LDA predicts that In2Ga2As3Sb (P3m1) has a lowest zone-centre optic mode frequency (negative when imaginary) of 29.07 cm-1. SevenNet-0 (machine-learned potential) gives Ag2LaMgZn2 (P-3m1) a lowest zone-centre optic mode frequency (negative when imaginary) of 51.59 cm-1. r2SCAN gives AsBi2Ga3 (I-4m2) (remark: metallic, and in good metals electrons carry most of the heat; the lattice part leaves out scattering by electrons, so may be too high) a lowest zone-centre optic mode frequency (negative when imaginary) of 36.30 cm-1, an average κL at 300 K of 9.486 W/m-K, a lattice thermal conductivity perpendicular to the c axis at 300 K of 10.45 W/m-K, a c-axis κ_lat at 300 K of 7.561 W/m-K and a mean phonon thermal conductivity κph at 300 K, excluding phonon-isotope scattering of 9.566 W/m-K. r2SCAN gives GeIKO6 (P312) (+2.4% strain applied along the [1-100] axis) a lowest zone-centre optic mode frequency (negative when imaginary) of 106.0 cm-1, a direction-averaged optical dielectric constant of 2.920 and a polarization-averaged long-wavelength refractive index of 1.709. optPBE-vdW predicts that AlAs2Ga3Sb2 (P3m1) ((11-20) in-plane biaxial strain of -3%) has a lowest zone-centre optic mode frequency (negative when imaginary) of 31.80 cm-1. LDA gives AsO4V (I41/amd) a lowest zone-centre optic mode frequency (negative when imaginary) of -222.8 cm-1. MACE-MPA-0 (machine-learned potential) gives strontium monoaluminate (SrAl2O4) (Fd-3m) a lowest zone-centre optic mode frequency (negative when imaginary) of 111.6 cm-1. r2SCAN predicts that MgO8S2Sr (R-3) ((0001) in-plane biaxial strain of +1.5%) has a lowest zone-centre optic mode frequency (negative when imaginary) of 94.89 cm-1. HISS gives Mg2YCo2 (I4/mmm) (remark: doubtful: it relaxed to a cell whose proportions differ from the given one's by over 8%) a lowest zone-centre optic mode frequency (negative when imaginary) of 93.44 cm-1. HSE03 predicts that lutetium orthotantalate (LuTaO4) (P2/c) has a lowest zone-centre optic mode frequency (negative when imaginary) of 84.72 cm-1. PBEsol gives Al4AsP2Sb (Pmm2) (pressurized to 1 GPa) a lowest zone-centre optic mode frequency (negative when imaginary) of 65.53 cm-1, an average κL at 300 K of 28.02 W/m-K and a mean phonon thermal conductivity κph at 300 K, excluding phonon-isotope scattering of 28.39 W/m-K. PET-OMAD-S (machine-learned potential) predicts that Ta2NbIr (Ama2) has a lowest zone-centre optic mode frequency (negative when imaginary) of 99.36 cm-1. r2SCAN gives Cl5FFr2GaNa (I4mm) ([110]–[001] shear strain: +3.6%) a lowest zone-centre optic mode frequency (negative when imaginary) of 25.83 cm-1, a direction-averaged optical dielectric constant of 2.827 and a polarization-averaged long-wavelength refractive index of 1.681. PBEsol predicts that In7Zn2 (P-31m) has a lowest zone-centre optic mode frequency (negative when imaginary) of -25.72 cm-1. r2SCAN predicts that Ba3V2O8 (R-3m) (+0.75% uniaxial strain along [1-100]) has a lowest zone-centre optic mode frequency (negative when imaginary) of 39.56 cm-1, a direction-averaged optical dielectric constant of 3.674 and a polarization-averaged long-wavelength refractive index of 1.917. MACE-MPA-0 (machine-learned potential) gives CoAl5 (P4/mmm) a lowest zone-centre optic mode frequency (negative when imaginary) of 70.46 cm-1.